Calculated properties

Ti15TaO32 (space group P-4m2), (201) surface, ending in 8 O over 8 Ti
functional: r2SCAN+U
work function: 4.29 eV

(111)-oriented cubic Mn₂VGe surface (space group No. 225), outermost layer V, subsurface Mn
functional: r2SCAN meta-GGA
work function: 3.76 eV

(100)-oriented B2 MnNi surface (space group No. 221), outermost layer Mn, subsurface Ni
functional: r2SCAN meta-GGA
work function: 3.39 eV

(001)-oriented monoclinic Cu₃AsSe₂S₂ surface (space group No. 5), outermost layer Se, subsurface Cu
functional: r2SCAN meta-GGA
work function: 5.60 eV

(100)-oriented tetragonal BaPdSi₃ surface (space group No. 107), outermost layer BaPdSi₃, subsurface BaPdSi₃
functional: r2SCAN meta-GGA
work function: 3.46 eV

(110)-oriented face-centered cubic cobalt surface, outermost layer half a plane of Co, subsurface Co
functional: r2SCAN meta-GGA
work function: 4.61 eV
measured: Co (fcc, Fm-3m): work function = 5 eV

(100)-oriented B2 TiRh surface (space group No. 221), outermost layer Rh, subsurface Ti
functional: r2SCAN meta-GGA
work function: 4.48 eV

Zr4GeSi (space group P4/mcc), (101) surface, ending in 2 Zr over GeSi
functional: r2SCAN meta-GGA
work function: 3.32 eV